With PBEsol, we obtain for the (001) surface of Ga2Al2SiO8 [C2/m, no. 12] (7.5 Å film) an E_vac − E_CBM of 5.28 eV.
With HSE06, we obtain for the (100) surface of ordered Si0.5Ge0.5 [Pnma, no. 62] (9.8 Å film, hydrogen-capped) an E_vac − E_CBM of 3.46 eV.
Calculations on a nanosheet of MoSTe [P3m1, no. 156] (2 layers) with LDA (remark: doubtful) yield an E_vac − E_CBM of 6.01 eV.
Calculations on a nanosheet of ordered In0.5Ga0.5Se [Cm, no. 8] (4 layers) with r2SCAN+D3(BJ) (remark: doubtful) yield an E_vac − E_CBM of 3.93 eV.
With PBE+D3(BJ), we obtain for the (010) surface of AuGaO3 [Cc, no. 9] (12.5 Å film) an E_vac − E_CBM of 4.99 eV.
With PBEsol, we obtain for the (11-20) surface of B2AlAsSb2 [P3m1, no. 156] (3.8 Å film) an E_vac − E_CBM of 4.11 eV.
Calculations on the (110) surface of zinc-blende AlAs [F-43m] (8.0 Å film) with r2SCAN yield an E_vac − E_CBM of 4.14 eV. Measurements on AlAs (zincblende, F-43m) find an electron affinity of 3.5 eV (298 K).
With PBE+D3(BJ), we obtain for the (010) surface of ordered ZnS0.5Se0.5 [Pmc2_1, no. 26] (6.7 Å film) an E_vac − E_CBM of 3.69 eV.
Calculations on a nanosheet of MoSSe [P3m1, no. 156] (2 layers) with HSE06 yield an E_vac − E_CBM of 4.42 eV.
With PBE, we obtain for the (100) surface of ordered Sn0.5Si0.5O2 [P-42_1m, no. 113] (4.5 Å film) an E_vac − E_CBM of 5.11 eV.
With PBEsol, we obtain for the (100) surface of ordered Ga0.2Al0.8As [Imm2, no. 44] (6.0 Å film) an E_vac − E_CBM of 5.09 eV.
Calculations on a sheet of tetradymite-type Bi2Te2Se [R-3m] (3 layers) with PBE+D3(BJ) yield an E_vac − E_CBM of 4.65 eV.